Simulation summary

1. 3C-SiC (space group #216), W_C, charge state +4, W relaxed off-center, resembling an interstitial–vacancy pair, free-carrier scattering neglected: PBEsol (partly with r2SCAN force constants) + T-matrix and Boltzmann transport (remark: the same calculation in r2SCAN missed its lab check on dopants that give free carriers; the defect's scattering is probably a little low; may not be converged in the phonon mesh; rough, as it's largely extrapolated to long waves) κ_L at 300 K with 1 × 10²¹ defects/cm³ 25.6 W/(m·K)